DFT results

According to PBE, a Cl substitutional on O (ClO) in cubic CeO2 (sublattice concentration 1/16) has an a-axis length of 5.564 angstrom, a ⟨dNN⟩ (dopant site, 4-fold coordination) of 2.579 angstrom and a per-atom volume change ΔV/V0 of 5.597 %. According to PBE, HfTi3N4 (R-3m, #166) has an a-axis length of 3.069 angstrom and a lattice parameter c of 29.86 angstrom. At the PBEsol level, a Na substitutional on Li (NaLi) in LiGaSe2 (P-4m2, #115) (sublattice concentration 1/8) shows an a-axis length of 3.910 angstrom, a lattice parameter c of 6.162 angstrom, a ⟨dNN⟩ (dopant site, 4-fold coordination) of 2.707 angstrom and a per-atom volume change ΔV/V0 of 2.175 %. At the rev-vdW-DF2 level, 2H-WTe2 (P6_3/mmc, #194) shows an a-axis length of 3.536 angstrom, a lattice parameter c of 14.11 angstrom, a calculated density of 9.543 g/cm³, an average nearest-neighbor distance of 2.737 angstrom and a mean interlayer spacing ⟨d⟩ of 7.057 angstrom. When WTe2 (Pmn21) is measured, the density is 9.43 g/cm³.